We ran LAK on r2SCAN geometries on an In atom (bonded to 6 O; 3.02 Å from the defect) at interstitial H (charge +1; as a hydroxyl; nearest metals Ga at 2.5 Å, Zn at 2.5 Å, Zn at 2.7 Å, Ga at 2.8 Å and Ga at 3.0 Å) in InGaZnO₄ (amorphous) (remark: such values missed their lab check, which had only other elements; a learned potential made the glass; includes a lasting rearrangement of the glass) and found that its indium-115 quadrupolar coupling C_Q is 199 MHz.